Computed values

compound; space group; theory; γ [mJ/(mol K²)]
Li3MgPb4; Im-3m; PBEsol with the coupling to phonons; 12.28
Li5GeSi; R3m; PBEsol with the coupling to phonons; 2.99
BaAlSn; P-6m2; PBEsol with the coupling to phonons; 7.61
CaAlSiH; P4/nmm; PBEsol with the coupling to phonons; 1.02
SrAgAu4; F-43m; PBEsol with the coupling to phonons; 5.62
NbTcSb; F-43m; PBEsol with the coupling to phonons; 19.63
Sr2Cu2Ga; P-3m1; PBEsol with the coupling to phonons; 8.77
LiLuTl2; P4/mmm; PBEsol with the coupling to phonons; 4.73
LaThBeSi3; Imm2; PBEsol with the coupling to phonons; 6.02
LiSn2Se3; Immm; PBEsol with the coupling to phonons; 12.95
RaPd2Cd2; I4/mmm; PBEsol with the coupling to phonons; 5.21
CdIn3; Pm-3m; PBEsol with the coupling to phonons; 6.95
RhHg2; P4/mmm; PBEsol with the coupling to phonons; 2.55
LiAuSn; P63/mmc; PBEsol with the coupling to phonons; 3.09
Th3PbSb2; P-3m1; PBEsol with the coupling to phonons; 11.89
Zr6BiSb; Pm-3; PBEsol with the coupling to phonons; 59.42